Computed values

PBEsol ΔSCF on r2SCAN geometries run on rutile germanium oxide, As_{Ge}–V_{O} center, charge +1, atom: As with 5 O at 1.90 to 2.03 Å, part of the defect (remark: such values missed their lab check) finished: As 3d XPS chemical shift vs. As on the Ge site (q = +1) = -1.30 eV
PBEsol ΔSCF on r2SCAN geometries run on wurtzite gallium mononitride (P63mc, #186), point defect As_{N}, charge 0, atom: As with 4 Ga at 2.25 to 2.26 Å, part of the defect (remark: such values missed their lab check) finished: As 3d XPS chemical shift vs. As on the Ga site (q = +2) = -4.71 eV
PBEsol ΔSCF on r2SCAN geometries run on cubic boron monoarsenide, point defect Ge_{B}, charge +1, atom: As with 3 B at 2.05 Å and 1 Ge at 2.32 Å, 2.3 Å from the defect (remark: such values missed their lab check) finished: ΔBE(As 3d) vs. defect-free bulk = 0.58 eV
HSE06 ΔSCF on r2SCAN geometries run on diamond-cubic germanium, As_{Ge}–C_{Ge} center, at the measured lattice, charge -1, atom: As with 3 Ge at 2.46 to 2.47 Å and 1 C at 3.04 Å, part of the defect (remark: such values missed their lab check; one k-point can split like atoms by about 0.3 eV) finished: As 3d XPS chemical shift vs. As on the Ge site (q = +1) = -1.27 eV
r2SCAN ΔSCF run on C (Fd-3m), As on C's site next to N on C's site, charge 0, atom: As with 1 N at 1.70 Å and 4 C at 1.79 to 2.26 Å, part of the defect (remark: such values missed their lab check) finished: As 3d XPS chemical shift vs. As on the C site (q = +1) = -1.55 eV, initial-state component of the As 3d XPS chemical shift, referenced to arsenic substituting for carbon in the +1 charge state = -1.19 eV, final-state relaxation contribution to the As 3d BE shift (reference: As on the C sublattice at charge +1) = -0.36 eV
HSE06 ΔSCF on r2SCAN geometries run on zinc-blende GaAs (F-43m), C on As's site next to interstitial H, charge 0, atom: As with 4 Ga at 2.40 to 2.48 Å, 3.5 Å from the defect (remark: such values missed their lab check; one k-point can split like atoms by about 0.3 eV) finished: ΔBE(As 3d) vs. defect-free bulk = 0.20 eV
PBEsol ΔSCF on HSE06 geometries run on Al2O3/In0.5Ga0.5As(001) stack (As-terminated substrate), As atom (bonded to 1 As at 2.55 Å, 1 Ga at 2.59 Å and 1 In at 2.76 Å; 0.0 Å from the defect's centre; 0.9 Å into the In0.5Ga0.5As from the interface) at an As dangling bond (backed by one Al, one Ga and one In) (charge +1; 0.9 Å into the In0.5Ga0.5As from the interface) in a stack (remark: atoms' shifts narrowly missed their lab check; one small model of the interface; the alloy is an ordered stand-in; atoms move off their sites; the defect has rebonded away from its first site) finished: defect-induced shift in the As 3d binding energy of the same atom = -0.01 eV, contribution of initial-state effects to the arsenic 3d XPS shift compared with the same atom without the defect = 0.45 eV, final-state relaxation contribution to the As 3d BE shift vs. the same atom with no defect = -0.46 eV
HSE06 ΔSCF run on fully strained In0.5Ga0.5As epilayer on InP(001), As atom (bonded to 2 Ga at 2.49 Å and 2 In at 2.62 Å; 9.6 Å into the In0.5Ga0.5As from the interface) in a stack (remark: atoms' shifts narrowly missed their lab check; one small model of the interface; the alloy is an ordered stand-in) finished: As 3d binding energy shift relative to the average inside the In0.5Ga0.5As layer = 0.00 eV
PBEsol ΔSCF on r2SCAN geometries run on diamond cubic elemental silicon (Fd-3m, #227), As_{Si}–C_{i} center, charge -1, atom: As with 1 C at 1.88 Å and 3 Si at 2.33 to 2.74 Å, part of the defect (remark: such values missed their lab check; one k-point can split like atoms by about 0.3 eV) finished: As 3d XPS chemical shift vs. As on the Si site (q = +1) = -1.59 eV
HSE06 ΔSCF on r2SCAN geometries run on cubic aluminium arsenide, point defect H_{i}, charge +1, atom: As with 1 H at 1.54 Å and 3 Al at 2.48 Å, 1.5 Å from the defect (remark: such values missed their lab check) finished: ΔBE(As 3d) vs. defect-free bulk = 1.26 eV
HSE06 ΔSCF on r2SCAN geometries run on CuAu-type In0.5Ga0.5As, V_{In}–H_{i} center, In and Ga in alternate (001) planes (the real alloy is mostly random), charge -2, atom: As with 1 H at 1.51 Å, 2 Ga at 2.49 Å and 1 In at 2.64 Å, 1.5 Å from the defect (remark: such values missed their lab check; one k-point can split like atoms by about 0.3 eV) finished: ΔBE(As 3d) vs. defect-free bulk = 0.00 eV
r2SCAN ΔSCF on HSE06 geometries run on HfO2/InAs(001) stack (In-terminated substrate), As atom (bonded to 4 In at 2.61 to 2.89 Å; 1.9 Å into the InAs from the interface) in a stack (remark: atoms' shifts narrowly missed their lab check; one small model of the interface) finished: As 3d binding energy shift relative to the average inside the InAs layer = -0.13 eV
r2SCAN ΔSCF run on alpha-quartz silicon(IV) oxide, As_{Si}–H_{i} center, charge 0, atom: As with 3 O at 1.77 to 1.79 Å, part of the defect (remark: such values missed their lab check) finished: As 3d XPS chemical shift vs. As on the Si site (q = +1) = -3.12 eV, initial-state component of the As 3d XPS chemical shift, referenced to arsenic substituting for silicon in the +1 charge state = -3.57 eV, final-state relaxation contribution to the As 3d BE shift (reference: As on the Si sublattice at charge +1) = 0.45 eV
HSE06 ΔSCF on r2SCAN geometries run on w-aluminium nitride, point defect As_{Al}, charge 0, atom: As with 3 N at 1.93 to 1.94 Å, part of the defect (remark: such values missed their lab check) finished: As 3d XPS chemical shift vs. As on the Al site (q = +2) = -2.55 eV
PBEsol ΔSCF on HSE06 geometries run on HfO2/GaAs(110), As atom (bonded to 3 Ga at 2.42 to 2.49 Å and 2 Hf at 2.85 Å; 1.3 Å into the GaAs from the interface) in a stack (remark: atoms' shifts narrowly missed their lab check; one small model of the interface) finished: As 3d binding energy shift relative to the average inside the GaAs layer = -0.11 eV, arsenic 3d binding energy shift excluding final-state effects, measured from the average line inside the GaAs = -0.27 eV, As 3d binding-energy shift due to final-state effects (reference: average line inside the GaAs) = 0.16 eV
HSE06 ΔSCF on r2SCAN geometries run on wurtzite ZnO (P63mc), As on Zn's site, charge +1, atom: As with 3 O at 1.84 Å, part of the defect (remark: such values missed their lab check) finished: As 3d XPS chemical shift vs. As on the Zn site (q = +3) = -2.12 eV